Calculated properties

When dissolved Cd in HfC (space group Fm-3m) (rich limits set by the pure elements or spontaneous vacancies, ignoring other compounds) is calculated with optB86b-vdW on r²SCAN geometries (remark: the same calculation in r2SCAN missed its lab check; this route is in doubt), the Q (V_Hf mechanism, equilibrium, Hf-rich, from the most stable site) is 12.19 eV and the C-rich equilibrium activation enthalpy of diffusion via V_Hf, with its most stable site as the zero of energy is 8.70 eV.